When Sn substituting for Ga, with H added, near the a-HfO2/a-InGa3Zn2O8 interface (1.2 Å deep in a-InGa3Zn2O8, measured from interface 1) is calculated with HISS (remark: one site in one model; includes a wider rearrangement of the stack; its depth differs with its charge; not checked against measurements), the H binding energy at fixed charge state q = 0 (free-atom reference, positive = bound) is 3.29 eV.
We ran r2SCAN+rVV10 on the reaction O-H* + O-Zr(C5H5)(NMe2)2* → (O)2Zr(C5H5)(NMe2)* + HNMe2 (later ligand exchange; following O-H* + ZrCp(NMe2)3 → O-Zr(C5H5)(NMe2)2* + HNMe2; the grafted Zr is bonded to two O and one OH of the surface) on hydroxylated monoclinic HfO2(001), with 7.6 bridging OH per nm² (1.06 nm² cell) (remark: not checked against measurements) and found that its reaction energy to the separated products is 0.35 eV, its reaction energy to separated products at the most favourable site found is 0.22 eV, its E_adsorbed products − E_reactants, before desorption is -1.06 eV and its energy of desorption of the volatile reaction product is 1.41 eV.
When gaseous As(NEtMe)(OH) (name: (ethylmethylamido)(hydroxo)arsenic) is calculated with ωB97M-V//ωB97X-D3(BJ) (remark: not checked against measurements), the adiabatic electron affinity E_ea is 0.89 eV.
We ran binary-encounter-Bethe (BEB) theory on G0W0 levels//ωB97X-D3(BJ) on gaseous C2H5F (name: fluoroethane) (remark: not checked against measurements) and found that its electron-impact TICS at 15 eV is 0.278 Å², its electron-impact TICS at 20 eV is 1.50 Å², its electron-impact TICS at 30 eV is 3.73 Å², its electron-impact TICS at 50 eV is 5.88 Å², its electron-impact TICS at 70 eV is 6.56 Å² and its electron-impact TICS at 100 eV is 6.66 Å².
When a substitutional Ca impurity at the Al site neighboring a substitutional B impurity at the Al site in wurtzite AlN (charge 0, spin 1/2, about Cs symmetry, nucleus: Al with 4 N at 1.87 to 1.92 Å, 1.92 Å from the atom with the most spin) is calculated with r2SCAN on HSE06 geometries (remark: the isotropic part lacks core polarization), the a_iso(²⁷Al) is -25.2 MHz and the ²⁷Al anisotropic hyperfine constant b (A∥ = a + 2b) is 0.94 MHz.
When a substitutional Nb impurity at the La site in rhombohedral LaAlO3 (Δμ_i = 0 for all elements, relative to the elemental phases) is calculated with HSE06 (remark: a hybrid suits this metal reservoir poorly; not checked against measurements), the formation energy with the Fermi level at midgap is 5.07 eV, the thermodynamically stable charge state at E_F = E_VBM + E_g/2 is 2 e, the energy of formation for net charge +2 with the electron chemical potential at the VBM is -0.41 eV, the energy of formation for net charge +1 with the electron chemical potential at the VBM is 2.36 eV, the energy of formation for net charge 0 with the electron chemical potential at the VBM is 5.73 eV and the energy of formation for net charge -1 with the electron chemical potential at the VBM is 10.68 eV.
We ran r2SCAN+rVV10 on AlEt3 adsorbed on Ge(100)-(2×1), with one OH and one H on each dimer, and every OH on the same side of the row (non-dissociative adsorption, θ = 0.78 nm⁻²) (remark: at best metastable, as a reacted form is lower in r2SCAN+rVV10) and found that its shortest bond from adsorbate Al to surface O is 1.91 Å and its largest Δr(Al–C) upon adsorption is 0.037 Å.
We ran r2SCAN+rVV10 on the band of the bend of SiH bonded to three Si (2 modes per cell) at the reacting site before the step Si-H* + B2H6 → Si-B2H5* + H2 on H-passivated Si(100)-2×1 surface made up of H–Si–Si–H dimers (in-plane cell area of 1.2 nm²) (remark: not checked against measurements) and found that its surface-normal component of the infrared intensity per cell is 0.2 km/mol.
When the reaction O-Ti(NMe2)3* + H2O → O-Ti(NMe2)2(OH)* + HNMe2 (co-reactant's ligand exchange; following O-H* + Ti(NMe2)4 → O-Ti(NMe2)3* + HNMe2; the grafted Ti is bonded to two O and one OH of the surface) on hydroxylated m-ZrO2(001) (7.5 bridging OH nm⁻²) (in-plane supercell area of 1.07 nm²) is calculated with transition-state theory on rev-vdW-DF2//r2SCAN+rVV10 (remark: r2SCAN+rVV10 missed its lab check on barriers; a higher saddle may lie on the way; a lower path may exist; the barrier may be largely the molecule's release from another site), the log10(r/s⁻¹) per free site from the gas at 1 Torr and 100 °C is -9.3, the log10(r/s⁻¹) per free site from the gas at 1 Torr and 200 °C is -6.9, the log10(r/s⁻¹) per free site from the gas at 1 Torr and 300 °C is -5.3, the log10(r/s⁻¹) per free site from the gas at 1 Torr and 400 °C is -4.1, the log10 k for the surface reaction of the adsorbed reactant (k in s⁻¹, 100 °C) is -8.0 and the log10 k for the surface reaction of the adsorbed reactant (k in s⁻¹, 200 °C) is -3.6.
We ran PBEsol on the band of the Zn-O stretch of O bonded to Mo and Zn (mixed with the Zn-O stretch of O bonded to Mo and three Zn; one mode per cell) at the reacting site after the step MoO2Cl2 → MoO2Cl* + Cl* on pristine wurtzite ZnO(10-10) surface (in-plane cell area of 1.3 nm²) (remark: not checked against measurements; the product may have lower forms) and found that its surface-normal component of the infrared intensity per cell is 16 km/mol.
We ran HSE06 on a substitutional Ti impurity at the Si site neighboring a substitutional P impurity at the C site in 4H-SiC (4H, charge state 0, S = 1/2, C(k) and Si(k) sites, approx. Cs symmetry) (remark: not fully relaxed) and found that its integrated spin density summed over all C sites is 0.12 electrons, its integrated spin density summed over all P sites is 0.02 electrons, its integrated spin density summed over all Si sites is 0.14 electrons and its integrated spin density summed over all Ti sites is 0.72 electrons.
We ran RPBE at r2SCAN's lattice on a substitutional B impurity at the Be site neighboring a substitutional B impurity at the Be site in α-BeO (charge state -2, C1 symmetry) and found that its length of the shortest B–O bond at the defect center is 1.401 Å and its 2nd-shortest B-O bond distance at the defect site is 1.448 Å.